DFT results

Q: What does MS-PBEl give for a (110)-oriented tetragonal Ag4 Hf1 Mg5 surface (space group P4/mmm) (8.9 Å film) (remark: doubtful: it includes the strain energy of another functional's geometry)?
A: The surface energy per unit area is 1.02 J/m^2.

Task: estimate the DFT (LDA) result for a (10-11) slab of trigonal Ca3N2 (calcium nitride) (space group P-3m1) (17.8 Å film).
Answer: surface energy per unit area 0.84 J/m^2

Task: estimate the r²SCAN+D3(BJ)-ATM result for a (110)-oriented monoclinic Ba2 Ir3 O8 surface (space group C2/m) (16.7 Å film) (remark: doubtful: it includes the strain energy of another functional's geometry).
Answer: surface energy per unit area 0.93 J/m^2

Task: estimate the DFT (LDA) result for the (110) surface of CoNiCuAl3 (space group P4mm) (8.1 Å film) (remark: doubtful: it includes the strain energy of another functional's geometry).
Answer: surface energy per unit area 1.87 J/m^2

Q: What does TPSS give for the (010) surface of SrN6 (space group Fddd) (5.7 Å film) (remark: doubtful: it includes the strain energy of another functional's geometry)?
A: The surface energy per unit area is 0.23 J/m^2.

Task: estimate the DFT (r2SCAN) result for a (11-20)-oriented trigonal O6 Ta2 V1 surface (space group P-31m) (10.3 Å film).
Answer: surface energy per unit area 1.47 J/m^2

Q: What does PET-OMAD-S (machine-learned potential) give for a (100)-oriented tetragonal Au2 Ca1 Ga1 Ge1 surface (space group P4/nmm) (6.4 Å film)?
A: The surface energy per unit area is 0.83 J/m^2.

Task: estimate the mBEEF result for a (101)-oriented tetragonal Ir1 Ru2 Si3 surface (space group P4/mmm) (11.2 Å film) (remark: doubtful: it includes the strain energy of another functional's geometry).
Answer: surface energy per unit area 1.95 J/m^2